Computed values

- amorphous form of InGaZnO₄, 14 O atoms (those within 4 Å of the defect) at an O vacancy (charge 0; the missing O was bonded to 1 In, 1 Ga and 1 Zn; nearest metals In at 1.8 Å, Zn at 1.9 Å, Ga at 2.3 Å, In at 2.9 Å and In at 3.5 Å): r2SCAN (remark: not checked against measurements; a learned potential made the glass) average initial-state O 1s core-level binding energy shift relative to the same atoms in the defect-free structure 0.06 eV